Computed values

triclinic PtBr2I2 [P-1, triclinic], neutral I-site vacancy (site 1 of 2), 30-atom simulation cell by r2SCAN+D3(BJ) → mean outward shift of the defect site's first shell of neighbours 0.053 Å, largest shift of a host atom 0.174 Å
LiSb3O8 [P21/c], neutral O vacancy (site 1 of 4), 48-atom cell by r²SCAN → mean outward shift of the defect site's first shell of neighbours 0.002 Å, largest shift of a host atom 0.395 Å
monoclinic GeSi13C2 [Cm, monoclinic], neutral C-on-Si antisite (site 6 of 10), 32-atom simulation cell by r²SCAN → mean outward shift of the defect site's first shell of neighbours -0.271 Å, largest shift of a host atom 0.309 Å
monoclinic Ta2NbW4 [Cm, monoclinic], neutral W-site vacancy (site 3 of 4), 28-atom simulation cell by r²SCAN → mean outward shift of the defect site's first shell of neighbours -0.041 Å, largest shift of a host atom 0.098 Å
trigonal Y6GaSb2 [P31m, trigonal], neutral Sb-site vacancy, 27-atom simulation cell by r²SCAN → mean outward shift of the defect site's first shell of neighbours 0.028 Å, largest shift of a host atom 0.197 Å
V4HfTiO10 [Amm2], neutral O vacancy (next to 1 Hf and 2 V), 48-atom cell by HSE06 → mean outward shift of the defect site's first shell of neighbours -0.029 Å, largest shift of a host atom 0.153 Å
monoclinic BaSn5Te6 [C2/m, monoclinic], neutral Sn-site vacancy (site 1 of 3), 36-atom simulation cell by r²SCAN → mean outward shift of the defect site's first shell of neighbours 0.076 Å, largest shift of a host atom 0.218 Å
WMoPtAl9 [P312], neutral Al vacancy (site 2 of 4), 36-atom cell by r²SCAN → mean outward shift of the defect site's first shell of neighbours -0.030 Å, largest shift of a host atom 0.174 Å